DFT results

According to HSE06, S at a substitutional site neighboring Mg at a substitutional site (SC–MgC) in cubic C (Fd-3m, #227) (charge +1, spin 1/2, about C3v symmetry) has a net spin on all the C atoms of 0.84 electrons, a net spin on all the Mg atoms of 0.06 electrons and a net spin on all the S atoms of 0.10 electrons.

At the DD-PBE0 on HSE06 geometries level, a Mo interstitial defect (Moᵢ) in 4H-SiC (4H polytype, charge +3, spin 3/2, about C3v symmetry) (remark: the ground state is unsure) shows a net spin on all the C atoms of 1.14 electrons, a net spin on all the Mo atoms of 1.47 electrons and a net spin on all the Si atoms of 0.40 electrons.